Computed values

Compound & System & Theory & Remark & Hf 4f E_B(defective) − E_B(pristine) in the initial-state picture for an atom 2.7 Å from the defect centre [eV] & Hf 4f E_B(defective) − E_B(pristine) in the initial-state picture for an atom 3.0 Å from the defect centre [eV] & Hf 4f E_B(defective) − E_B(pristine) in the initial-state picture for an atom 3.2 Å from the defect centre [eV] & Hf 4f E_B(defective) − E_B(pristine) in the initial-state picture for an atom 3.4 Å from the defect centre [eV] \\
\hline
baddeleyite-type HfO₂ & pair made of F at the O position and a vacancy on the Hf sublattice, charge -3, on the O site with 3 Hf at 2.04 to 2.14 Å & r²SCAN & such values missed their lab check, which had only other elements; the frozen core may make Hf's shifts 10 to 20% too large & -0.40 & -0.25 & -1.04 & -0.96 \\